Calculated properties

the study of doping limits (r2SCAN, against HSE06's band edges) run on BaSr4Au2O8 (I4/mmm) finished: n-type doping limit (E_CBM − EF) = 0.936 eV, p-type Fermi-level pinning energy above the valence-band maximum = 0.48 eV
the study of doping limits (r2SCAN+rVV10, against HSE06's band edges) run on Tl2Te5O13 (P-1) finished: n-type doping limit (E_CBM − EF) = 0.81 eV, p-type Fermi-level pinning energy above the valence-band maximum = 1.67 eV
the study of doping limits (r2SCAN+rVV10, against HSE06's band edges) run on Li2PbGeS4 (I-42m) finished: n-type doping limit (E_CBM − EF) = 1.06 eV
the study of doping limits (r2SCAN+rVV10, against HSE06's band edges) run on AgIn3As2Se2 (P-4m2) finished: n-type doping limit (E_CBM − EF) = -0.46 eV, p-type Fermi-level pinning energy above the valence-band maximum = 0.37 eV
the study of doping limits (r2SCAN+rVV10, against HSE06's band edges) run on Cd4ZnTe5 (I-4m2) finished: n-type doping limit (E_CBM − EF) = -0.12 eV, p-type Fermi-level pinning energy above the valence-band maximum = -0.31 eV
the study of doping limits (r2SCAN+rVV10, against HSE06's band edges) run on GeSeS (P2_1/c) finished: n-type doping limit (E_CBM − EF) = -0.23 eV, p-type Fermi-level pinning energy above the valence-band maximum = -0.05 eV, larger of the n-type and p-type doping limits = -0.05 eV
the study of doping limits (r2SCAN, against HSE06's band edges) run on ordered CuIn0.5Al0.5Se0.5S1.5 (P1) finished: n-type doping limit (E_CBM − EF) = 0.43 eV, p-type Fermi-level pinning energy above the valence-band maximum = -0.13 eV, minimum of the electron and hole doping limits = -0.13 eV
the study of doping limits (r2SCAN, against HSE06's band edges) run on SrLu2O4 (Cmcm) finished: n-type doping limit (E_CBM − EF) = -0.27 eV, p-type Fermi-level pinning energy above the valence-band maximum = 0.84 eV